{"formula": "Ta2PdPt9", "sg": "P4/mmm", "xc": "DFT (r2SCAN)", "imaginary dielectric function ε2 (interband only) at 0.5 eV": 44, "imaginary dielectric function ε2 (interband only) at 0.75 eV": 33, "imaginary dielectric function ε2 (interband only) at 1 eV": 44, "imaginary dielectric function ε2 (interband only) at 1.25 eV": 53, "imaginary dielectric function ε2 (interband only) at 1.5 eV": 47, "imaginary dielectric function ε2 (interband only) at 2 eV": 38}
{"formula": "Y6BiSe5", "sg": "C2/m", "xc": "r²SCAN+rVV10", "imaginary dielectric function ε2 (interband only) at 3 eV": 5.5, "imaginary dielectric function ε2 (interband only) at 5 eV": 6.7}
{"formula": "La2NiN3", "sg": "Immm", "xc": "DFT (r2SCAN)", "imaginary dielectric function ε2 (interband only) at 0.5 eV": 6.9, "imaginary dielectric function ε2 (interband only) at 0.75 eV": 5.8, "imaginary dielectric function ε2 (interband only) at 1 eV": 6.9, "imaginary dielectric function ε2 (interband only) at 1.25 eV": 9.1, "imaginary dielectric function ε2 (interband only) at 1.5 eV": 7.2, "imaginary dielectric function ε2 (interband only) at 2 eV": 6.7}
{"formula": "Fe4Ni", "sg": "Fmmm", "xc": "DFT (r2SCAN)", "imaginary dielectric function ε2 (interband only) at 0.5 eV": 32, "imaginary dielectric function ε2 (interband only) at 0.75 eV": 23, "imaginary dielectric function ε2 (interband only) at 1 eV": 20, "imaginary dielectric function ε2 (interband only) at 1.25 eV": 18, "imaginary dielectric function ε2 (interband only) at 1.5 eV": 18, "imaginary dielectric function ε2 (interband only) at 2 eV": 18}
{"formula": "Ba2LaFe2O7", "sg": "I4/mmm", "xc": "r²SCAN+U", "imaginary dielectric function ε2 (interband only) at 3 eV": 2.2, "imaginary dielectric function ε2 (interband only) at 5 eV": 1.7}
{"formula": "SrMgSb2", "sg": "P4/nmm", "xc": "r²SCAN+rVV10", "imaginary dielectric function ε2 (interband only) at 0.5 eV": 1.7, "imaginary dielectric function ε2 (interband only) at 0.75 eV": 12, "imaginary dielectric function ε2 (interband only) at 1 eV": 3.7, "imaginary dielectric function ε2 (interband only) at 1.25 eV": 1.9, "imaginary dielectric function ε2 (interband only) at 1.5 eV": 1.7, "imaginary dielectric function ε2 (interband only) at 2 eV": 2.4}
{"formula": "CaInGa", "sg": "P-6m2", "xc": "DFT (r2SCAN)", "imaginary dielectric function ε2 (interband only) at 0.5 eV": 6.0, "imaginary dielectric function ε2 (interband only) at 0.75 eV": 5.1, "imaginary dielectric function ε2 (interband only) at 1 eV": 6.2, "imaginary dielectric function ε2 (interband only) at 1.25 eV": 19, "imaginary dielectric function ε2 (interband only) at 1.5 eV": 26, "imaginary dielectric function ε2 (interband only) at 2 eV": 56}
{"formula": "Tl2Ta2O7", "sg": "Fd-3m", "xc": "DFT (r2SCAN)", "imaginary dielectric function ε2 (interband only) at 0.5 eV": 15, "imaginary dielectric function ε2 (interband only) at 0.75 eV": 18, "imaginary dielectric function ε2 (interband only) at 1 eV": 19, "imaginary dielectric function ε2 (interband only) at 1.25 eV": 2.7, "imaginary dielectric function ε2 (interband only) at 1.5 eV": 1.9, "imaginary dielectric function ε2 (interband only) at 2 eV": 0.07}
{"formula": "Y2N", "sg": "P-3m1", "xc": "r²SCAN+rVV10", "imaginary dielectric function ε2 (interband only) at 0.5 eV": 19, "imaginary dielectric function ε2 (interband only) at 0.75 eV": 20, "imaginary dielectric function ε2 (interband only) at 1 eV": 16, "imaginary dielectric function ε2 (interband only) at 1.25 eV": 14, "imaginary dielectric function ε2 (interband only) at 1.5 eV": 12, "imaginary dielectric function ε2 (interband only) at 2 eV": 4.3}
{"formula": "Y3Ni4Sn4", "sg": "Immm", "xc": "DFT (r2SCAN)", "imaginary dielectric function ε2 (interband only) at 0.5 eV": 73, "imaginary dielectric function ε2 (interband only) at 0.75 eV": 47, "imaginary dielectric function ε2 (interband only) at 1 eV": 24, "imaginary dielectric function ε2 (interband only) at 1.25 eV": 16, "imaginary dielectric function ε2 (interband only) at 1.5 eV": 14, "imaginary dielectric function ε2 (interband only) at 2 eV": 11}
{"formula": "BaTa4O6", "sg": "P4/mmm", "xc": "DFT (r2SCAN)", "imaginary dielectric function ε2 (interband only) at 0.5 eV": 3.4, "imaginary dielectric function ε2 (interband only) at 0.75 eV": 5.0, "imaginary dielectric function ε2 (interband only) at 1 eV": 2.9, "imaginary dielectric function ε2 (interband only) at 1.25 eV": 4.9, "imaginary dielectric function ε2 (interband only) at 1.5 eV": 7.7, "imaginary dielectric function ε2 (interband only) at 2 eV": 9.2}
{"formula": "Hf4CN3", "sg": "Pm-3m", "xc": "DFT (r2SCAN)", "imaginary dielectric function ε2 (interband only) at 0.5 eV": 85, "imaginary dielectric function ε2 (interband only) at 0.75 eV": 20, "imaginary dielectric function ε2 (interband only) at 1 eV": 6.2, "imaginary dielectric function ε2 (interband only) at 1.25 eV": 3.1, "imaginary dielectric function ε2 (interband only) at 1.5 eV": 2.6, "imaginary dielectric function ε2 (interband only) at 2 eV": 2.1}
{"formula": "La3Mg9Ag2", "sg": "Immm", "xc": "DFT (r2SCAN)", "imaginary dielectric function ε2 (interband only) at 0.5 eV": 106, "imaginary dielectric function ε2 (interband only) at 0.75 eV": 68, "imaginary dielectric function ε2 (interband only) at 1 eV": 44, "imaginary dielectric function ε2 (interband only) at 1.25 eV": 29, "imaginary dielectric function ε2 (interband only) at 1.5 eV": 21, "imaginary dielectric function ε2 (interband only) at 2 eV": 15}
{"formula": "Au7Zn2Al", "sg": "P3m1", "xc": "DFT (r2SCAN)", "imaginary dielectric function ε2 (interband only) at 3 eV": 5.4, "imaginary dielectric function ε2 (interband only) at 5 eV": 4.2}
{"formula": "NiIrPt", "sg": "P4/nmm", "xc": "DFT (r2SCAN)", "imaginary dielectric function ε2 (interband only) at 0.5 eV": 201, "imaginary dielectric function ε2 (interband only) at 0.75 eV": 109, "imaginary dielectric function ε2 (interband only) at 1 eV": 82, "imaginary dielectric function ε2 (interband only) at 1.25 eV": 50, "imaginary dielectric function ε2 (interband only) at 1.5 eV": 35, "imaginary dielectric function ε2 (interband only) at 2 eV": 25}
{"formula": "Th2Al", "sg": "I4/mcm", "xc": "DFT (r2SCAN)", "imaginary dielectric function ε2 (interband only) at 3 eV": 10, "imaginary dielectric function ε2 (interband only) at 5 eV": 5.5}
{"formula": "LaMo6Te8", "sg": "R-3", "xc": "r²SCAN+rVV10", "imaginary dielectric function ε2 (interband only) at 3 eV": 17, "imaginary dielectric function ε2 (interband only) at 5 eV": 9.9}
{"formula": "SrPd2Pt3", "sg": "P6/mmm", "xc": "DFT (r2SCAN)", "imaginary dielectric function ε2 (interband only) at 3 eV": 11, "imaginary dielectric function ε2 (interband only) at 5 eV": 4.4}
{"formula": "Ca2YAg2Al7", "sg": "R-3m", "xc": "DFT (r2SCAN)", "imaginary dielectric function ε2 (interband only) at 3 eV": 16, "imaginary dielectric function ε2 (interband only) at 5 eV": 5.1}
{"formula": "NaBa3Si23 silicon clathrate", "xc": "DFT (r2SCAN)", "imaginary dielectric function ε2 (interband only) at 3 eV": 19, "imaginary dielectric function ε2 (interband only) at 5 eV": 12}
{"formula": "LaSnTe", "sg": "I4/mmm", "xc": "r²SCAN+rVV10", "imaginary dielectric function ε2 (interband only) at 0.5 eV": 12, "imaginary dielectric function ε2 (interband only) at 0.75 eV": 7.9, "imaginary dielectric function ε2 (interband only) at 1 eV": 17, "imaginary dielectric function ε2 (interband only) at 1.25 eV": 11, "imaginary dielectric function ε2 (interband only) at 1.5 eV": 6.6, "imaginary dielectric function ε2 (interband only) at 2 eV": 5.1}
{"formula": "Sc3Rh5Pd2P2", "sg": "I4/mmm", "xc": "DFT (r2SCAN)", "imaginary dielectric function ε2 (interband only) at 3 eV": 19, "imaginary dielectric function ε2 (interband only) at 5 eV": 7.5}
{"formula": "Hf2CoCu", "sg": "Fm-3m", "xc": "DFT (r2SCAN)", "imaginary dielectric function ε2 (interband only) at 3 eV": 12, "imaginary dielectric function ε2 (interband only) at 5 eV": 11}
{"formula": "LaNi2GaSb", "sg": "P4/nmm", "xc": "DFT (r2SCAN)", "imaginary dielectric function ε2 (interband only) at 0.5 eV": 77, "imaginary dielectric function ε2 (interband only) at 0.75 eV": 39, "imaginary dielectric function ε2 (interband only) at 1 eV": 25, "imaginary dielectric function ε2 (interband only) at 1.25 eV": 17, "imaginary dielectric function ε2 (interband only) at 1.5 eV": 15, "imaginary dielectric function ε2 (interband only) at 2 eV": 12}